{"compound": "O vacancy decorated with 2 F atoms near the amorphous HfO2/amorphous In3GaZn2O8 interface", "system": "0.1 Å into the amorphous HfO2 from interface 1", "method": "HSE", "remark": "one site in one model; this method missed its lab check", "isotropic O-17 hyperfine coupling constant of the atom with the largest spin density, charge state +1 [MHz]": -49.1}
{"compound": "Na-Y co-doped wurtzite ZnO with 4.17% Na and 4.17% Y on the cation sites", "system": "stress-free, one quasi-random Zn44Na2Y2O48 cell", "method": "GGA-PBEsol", "remark": "not checked against measurements", "lattice parameter a [Å]": 3.269, "c-axis lattice constant [Å]": 5.218}
{"compound": "SiO2 on Si0.75Ge0.25(001) with the in-plane lattice parameter of the Si0.75Ge0.25 fixed to that of Si", "system": "Si dangling bond (backed by two Si and one Ge, a model of the Pb1 centre) near the interface, 1.0 Å into the Si0.75Ge0.25 from interface 1, total charge 0, reaction: Si-H + H′2 → Si-H′ + HH′", "method": "r2SCAN+rVV10", "remark": "one path at one site in one model; the same calculation in HSE06 missed its lab check", "E_a (forward) [eV]": 2.52, "E_a,rev [eV]": 2.66, "ΔE = E_final − E_initial [eV]": -0.14}
{"compound": "O_i near the a-Al2O3/a-InGa3Zn2O8 interface", "system": "0.9 Å into the amorphous InGa3Zn2O8 from interface 2, bonded to 1 Al + 1 Ga + 1 O at charge +2, bonded to 1 Ga + 1 In + 1 Zn at charge -2", "method": "HISS", "remark": "one site in one model; includes a wider rearrangement of the stack; the defect moves or rebonds away from this site; not converged with the cell's size; its depth differs with its charge; the same calculation in HSE06 missed its lab check", "E(0/-2) − E_V, with E_V of amorphous InGa3Zn2O8 [eV]": 2.17}
{"compound": "an extra Al atom in amorphous SiO2", "system": "charge +2, mean over cells' lowest sites", "method": "r²SCAN", "remark": "this method missed its lab check; a learned potential made the glass; charge or spin leaves the guest in some cells", "d_NN of Al [Å]": 1.70}
{"compound": "4H-NaNbO3", "system": "stress-free, space group Cc", "method": "HSE06 on r2SCAN+rVV10 geometries", "remark": "not checked against measurements; functionals give different forms of the 4H hexagonal cell; the 4H hexagonal cell's phonons weren't tested", "calculated band gap E_g [eV]": 4.33}
{"compound": "ordered In0.75Al0.25As", "space_group": "P-43m", "system": "Zn_Al defect, an ordered alloy", "method": "r2SCAN+rVV10 with HSE06 band edges + a hydrogenic model with r2SCAN's band mass", "remark": "spin-orbit coupling matters here, and is left out; this method missed its lab check", "transition level ε(-/0) measured from the VBM [eV]": 0.04, "transition level ε(-/0) measured down from the CBM [eV]": 0.99}
{"compound": "alpha-Al2O3", "system": "Ge_Al-V_O, charge 0, spin 1/2, about C1 symmetry, nucleus: O with 4 Al at 1.85 to 1.97 Å, 3.91 Å from the atom with the most spin", "method": "r2SCAN on HSE06 geometries", "C_Q(¹⁷O) [MHz]": 2.52, "atomic spin population (Voronoi partitioning) [electrons]": 0.041}